Simulation summary

When tetragonal Mg5InY8Ga2 in P4/mmm, No. 123 (middle pair) is calculated with HSE06 hybrid DFT (remark: doubtful: it includes the strain energy of another functional's geometry), the interaction energy of the pair (negative for attraction) is 0.050 eV. When orthorhombic Ti8Al7Ge in Imma, No. 74 (far pair) is calculated with HISS (remark: doubtful: it includes the strain energy of another functional's geometry), the interaction energy of the pair (negative for attraction) is 0.046 eV. We ran r2SCAN meta-GGA on triclinic In5GaAl3As9 in P1, No. 1 (close pair) and found that its interaction energy of the pair (negative for attraction) is -0.004 eV. When monoclinic Ta7BiGa4C4 in Cm, No. 8 (close pair) is calculated with HSE06 hybrid DFT (remark: doubtful: it includes the strain energy of another functional's geometry), the interaction energy of the pair (negative for attraction) is -1.710 eV. We ran r2SCAN+rVV10 on trigonal Ge3Bi12Si2Te19 in P31m, No. 157 (middle pair) (remark: doubtful: the cell, or its vacuum, may be too small for this result) and found that its interaction energy of the pair (negative for attraction) is -0.750 eV. When ReSi5N8 in P1 (close pair) is calculated with DFT (PBEsol) (remark: doubtful: the reference from which the result counts may be unsound), the interaction energy of the pair (negative for attraction) is -1.840 eV. We ran MS-B86bl on tetragonal Nb2Si25C27 in I-4m2, No. 119 (middle pair) (remark: doubtful: it includes the strain energy of another functional's geometry) and found that its interaction energy of the pair (negative for attraction) is -0.106 eV. We ran OFR2 on monoclinic Pd8PtTe6 in Cm, No. 8 (close pair) (remark: doubtful: it includes the strain energy of another functional's geometry) and found that its interaction energy of the pair (negative for attraction) is 0.105 eV. We ran DFT-LDA on monoclinic ordered Mg1.75Cd0.25Rh in C2/m, No. 12 (close pair) (remark: doubtful: it includes the strain energy of another functional's geometry) and found that its interaction energy of the pair (negative for attraction) is 0.032 eV. When Zr6Si2O15F in P1 (middle pair) is calculated with DFT (PBEsol), the interaction energy of the pair (negative for attraction) is -0.020 eV. We ran r2SCAN meta-GGA on trigonal Rb3K3Pd3SiC5 in P31m, No. 157 (close pair) and found that its interaction energy of the pair (negative for attraction) is -0.745 eV. When Si10C9Br in Cm (far pair) is calculated with mBEEF (remark: doubtful: it includes the strain energy of another functional's geometry), the interaction energy of the pair (negative for attraction) is -0.429 eV. When monoclinic Hg2Zn6SeS7 in Cm, No. 8 (close pair) is calculated with WC (remark: doubtful: it includes the strain energy of another functional's geometry), the interaction energy of the pair (negative for attraction) is 0.075 eV. We ran PET-OMat-S (machine-learned potential) on monoclinic Ba4Sr2O5N in C2/c, No. 15 (far pair) and found that its interaction energy of the pair (negative for attraction) is -0.041 eV. When Ta4GeS7 in R3m (far pair) is calculated with SevenNet-l3i5 (machine-learned potential) (remark: doubtful: it includes the strain energy of another functional's geometry), the interaction energy of the pair (negative for attraction) is -0.119 eV. When orthorhombic Ti4MoRh11 in Ama2, No. 40 (far pair) is calculated with MS0 (remark: doubtful: it includes the strain energy of another functional's geometry), the interaction energy of the pair (negative for attraction) is 0.235 eV.